First-principles data

Ge2TiSiO8 in Pmmm was studied in TPSS, where its mean electron mass equals 0.88 electron masses.
BeZn3TeS3 in Ima2 was studied in LDA+U, where its mean electron mass equals 0.26 electron masses.
scheelite-type LuVO4 in I41/a (+1.6% uniaxial strain along [100]) was studied in r2SCAN, where its mean electron mass equals 2.27 electron masses.
Within r2SCAN, Pb₈S₃Se₄Te in P4/mmm is found to have a mean electron mass of 0.17 electron masses.
Within r2SCAN, beta-SnSe in Cmcm (+3% biaxial strain in the (001) plane) (remark: doubtful: the gap is so narrow that the bands may be inverted) is found to have a mean electron mass of 0.22 electron masses.
Y₃GaO₆ in Cmc2₁ (+1.6% uniaxial strain along [100]) was studied in HSE06, where its mean electron mass equals 0.46 electron masses.
Within PBEsol, Pb₂Zn₂S₃Te in Amm2 (on the lattice of Pb2Cd2S3Te) is found to have a mean electron mass of 0.61 electron masses.
Within PBEsol, NaTlIn₂Cl₄ in P2/m (remark: doubtful) is found to have a mean electron mass of 0.37 electron masses.
Within HSE06, InAl₃STe₅ in Cm is found to have a mean electron mass of 0.31 electron masses.
NaBaHgBi in F4̄3m (+1% biaxial strain in the (111) plane) was studied in LMBJ, where its mean electron mass equals 0.22 electron masses.
Within r2SCAN, CaInBr₃ in R3m is found to have a mean electron mass of 0.62 electron masses.
Li₂CdSTe in P3m1 (+3% biaxial strain in the (0001) plane) was studied in WC, where its mean electron mass equals 0.15 electron masses.
Within r2SCAN, Pb2Cd4Se3Te3 in Cm (at 4.5 GPa) is found to have a mean electron mass of 0.31 electron masses.
Within r2SCAN, AlGeTaO₆ in P4₂nm is found to have a mean electron mass of 0.75 electron masses.
Ga₂Si₂O₇ in C2/m was studied in TPSS, where its mean electron mass equals 0.37 electron masses.
Within r2SCAN, AgNCO in R3m is found to have a mean electron mass of 0.66 electron masses.